First-principles data

[LAK ΔSCF on r2SCAN geometries] low-density amorphous InGaZnO4 (5.53 g/cm³), Ga atom (neighbours O at 1.81, 1.81 and 1.87 Å; H at 1.66 Å; nearest metal Zn at 3.03 Å; 1.66 Å from the defect) at an O vacancy holding one H (charge +1; as H on metal; the missing O was bonded to 2 In and 1 Ga; nearest metals Ga at 2.0 Å, In at 2.1 Å, In at 2.7 Å, Ga at 3.0 Å and Zn at 3.3 Å) (remark: not checked against measurements; a learned potential made the glass; without the cell's charged background, about 0.2 eV higher per unit of positive charge): Ga 2p BE shift vs. mean Ga BE of the defect-free film = 0.15 eV
[r2SCAN ΔSCF] Ga2O3 with an amorphous structure, Ga atom (with a share of the trapped electrons; neighbours O at 1.88, 1.94, 2.04 and 2.07 Å; nearest metal Ga at 2.60 Å; 1.63 Å from the defect) at an O vacancy (charge 0; the missing O was bonded to 3 Ga; nearest metals Ga at 1.4 Å, Ga at 1.6 Å, Ga at 2.1 Å, Ga at 3.0 Å and Ga at 3.4 Å) (remark: not checked against measurements; a learned potential made the glass): Ga 2p BE shift vs. mean Ga BE of the defect-free film = -0.25 eV